DFT results

compound, symmetry, system, theory, remark, result
SrNdV2O5, P4/mmm, -, PET-OMat-S (machine-learned potential), -, lowest zone-center optical phonon frequency (negative if imaginary) 56.47 cm^-1
intermetallic MnFe2Pt, "Pmm2, No. 25", -, DFT-PBE, -, magnetization M 2.30 μB per atom
B2 AgF, -, "under biaxial strain of +2% in the (001) plane, other dimensions fixed", DFT (LDA), doubtful, density of states within about 0.2 eV of the Fermi energy 0.147 states/eV per atom
GeLaPt2Si, "Pmm2, No. 25", -, PET-MAD-S 1.6 (machine-learned potential), -, formation energy from the elements -1.10 eV atom⁻¹